[DFT-PBEsol] α-cristobalite SiO2(101) with 4.9 single silanols per nm², band of the symmetric C-H stretch of CH3 bonded to Si (3 modes per cell) at the reacting site before the step O-SiMe3* + AlCl3 → O-AlCl2* + SiMe3Cl (earlier: SiMe3(NMe2) binds at O-H and loses NMe2 as HNMe2), 1.6 nm² cell (remark: such values missed their lab check in r2SCAN+rVV10): mean harmonic wavenumber weighted by IR intensity = 2945 cm-1